Nb (columbium) (Im3̄m), free-standing 3.99 nm thick (110) film, 17-layer slab at 300 K, current in the [11̄1̄] direction, from site projections within atomic spheres by r2SCAN (remark: a lower magnetic state may have been missed) → share of the ballistic conductance carried by surface states (over 75% of their weight within 5 Å of the surface) 2 %